Task: estimate the r2SCAN with half a core hole result for an O atom (neighbours Zn at 1.98 Å (which has 4 O), In at 2.15 Å (4 O), In at 2.20 Å (5 O), In at 2.42 Å (6 O)) in amorphous InGaZnO4 of low density (5.24 g/cm³) (defect-free, quenched sample 5, rearranged to a lower form, 1 eV broadening, energy scale calibrated to ZnO's measured peak) (remark: not checked against measurements; a learned potential made the glass).
Answer: absolute height of the 1st of 3 peaks in the oxygen K-edge absorption spectrum 0.97 Mb, O K-edge absorption cross section at the 2nd of 3 peaks 1.26 Mb and maximum cross-section of the 3rd of 3 peaks in the O K-edge absorption spectrum 0.50 Mb

Task: estimate the r2SCAN with a full core hole result for an O atom (neighbours Ga at 1.86 Å (which has 4 O), In at 2.09 Å (4 O), In at 2.10 Å (6 O)) in amorphous 2:1:2 indium-gallium-zinc oxide (no defects, quench #7, broadening = 1 eV, energy calibrated to expt. ZnO peak) (remark: not checked against measurements; a learned potential made the glass).
Answer: absolute height of the 1st of 4 peaks in the oxygen K-edge absorption spectrum 1.10 Mb, O K-edge absorption cross section at the 2nd of 4 peaks 0.86 Mb, maximum cross-section of the 3rd of 4 peaks in the O K-edge absorption spectrum 0.71 Mb and O K-edge absorption cross section at the 4th of 4 peaks 0.57 Mb